compound  space group  theory  result
HfRh2Cu  P4/mmm  MACE-MPA-0 (machine-learned potential)  shear modulus (Hill average) 97.54 GPa; Young's modulus (Hill average) 253.4 GPa; elastic constant C11 310.2 GPa; elastic constant C12 147.2 GPa; elastic constant C13 170.7 GPa; elastic constant C33 296.4 GPa
BeCu2GeSe3S  Cm  DFT-PBEsol  shear modulus (Hill average) 34.30 GPa; Young's modulus (Hill average) 89.54 GPa; highest zone-centre vibration of the computed cell 524.6 cm⁻¹; energy of mixing from BeCu2GeS4 and BeCu2GeSe4 in the I-42m structure 3.471 meV/atom; Poisson's ratio (Hill average) 0.305; longitudinal speed of sound in a polycrystal 4.856 km/s